First-principles data

formula & symmetry & system & functional & remark & result \\
\hline
interstitially incorporated V in amorphous MoN & - & inserted into the largest voids, then relaxed, average over sites & r2SCAN meta-GGA & a learned potential made the glass & electrons lost by V at its resting site (Bader analysis) 1.55 e; QTAIM atomic volume of V at the equilibrium position 8.3 Å³; magnetic moment of V at rest 0.5 μB; first-neighbour distance of the V atom at its local energy minimum 1.94 Å \\
ZrSi$_2$ & Cmcm, #63 & vanadium substitutional on Si, lowest-energy inequivalent site & r2SCAN meta-GGA & - & V Bader charge 0.51 e; magnetic moment on the V atom 0.66 μB; Ω$_{rel}$ 2.6 Å³; nearest V–Si separation 2.62 Å; nearest V–Zr separation 2.73 Å \\
TiN & Fm$\bar{3}$m, #225 & interstitial vanadium diffusion & r2SCAN meta-GGA & - & Bader atomic charge of vanadium in the transition-state configuration 0.98 e; V magnetic moment at the saddle point 0 μB; saddle-point relaxation volume 18.8 Å³; closest V-N contact in the saddle-point configuration 1.84 Å; closest V-Ti contact in the saddle-point configuration 1.91 Å \\
interstitially incorporated V in amorphous Ti$_{42}$Si$_8$N$_{50}$ & - & inserted into the largest voids, then relaxed, average over sites & r2SCAN meta-GGA & a learned potential made the glass & electrons lost by V at its resting site (Bader analysis) 1.14 e; QTAIM atomic volume of V at the equilibrium position 11.0 Å³; magnetic moment of V at rest 0.6 μB; first-neighbour distance of the V atom at its local energy minimum 1.97 Å \\
lone vanadium adatom on suspended monolayer 1H-MoTe$_2$ with one oxygen dopant replacing an Te atom of the upper face & - & adatom binding site reached from the lower side & r2SCAN+rVV10 & - & q$_{Bader}$(V) 0.80 e; Hirshfeld-partitioned spin magnetization on V 3.31 μB; total magnetic moment 5 μB; closest V–Te distance 2.59 Å; closest V–Mo distance 3.13 Å \\